Calculated properties

Cu2AsO4Cl(100) surface (P21/m, monoclinic), terminated by a half layer of Cu, with Cl beneath / DFT (r2SCAN) / empty surface states below conduction bottom 0.44 eV / tensile surface stress averaged over directions 0.1 N/m
chalcopyrite ZnSiAs2 (I-42d), (110) surface, ending in ZnSiAs2 over ZnSiAs2 / DFT (r2SCAN) / empty surface states below conduction bottom 0.75 eV / tensile surface stress averaged over directions 0.8 N/m
C14H28Cu2O20(011) surface (P-1, triclinic), terminated by H (out of H3O2), with a half layer of O, 2 H (out of H4O), H, H2O (out of H4O), a half layer of O, CuO, O, H, H2O2 (out of H3O2) and H beneath / r2SCAN+rVV10 / empty surface states below conduction bottom 0.15 eV / tensile surface stress averaged over directions 0.2 N/m
Co2P3O10 (P-1), (10-1) surface, ending in O over O, P, O and Co / r2SCAN+U / empty surface states below conduction bottom 0.13 eV / tensile surface stress averaged over directions -0.4 N/m
Al3InN4(010) surface (Cm, monoclinic), Al3InN4-terminated, with Al3InN4 beneath / DFT (r2SCAN) / empty surface states below conduction bottom 0.54 eV / tensile surface stress averaged over directions -0.3 N/m
Al4SnO7 (Pmn21), (100) surface, ending in half a plane of SnO over AlO / DFT (r2SCAN) / empty surface states below conduction bottom 0.29 eV / tensile surface stress averaged over directions -0.4 N/m
ScVO8Se2(010) surface (P21/c, monoclinic), O-terminated, with Sc beneath / DFT (r2SCAN) / empty surface states below conduction bottom 0.22 eV / tensile surface stress averaged over directions 0.5 N/m
NiMgO2(110) surface (P4/mmm, tetragonal), NiMgO2-terminated, with NiMgO2 beneath / r2SCAN+U / empty surface states below conduction bottom 0.35 eV / tensile surface stress averaged over directions 3.5 N/m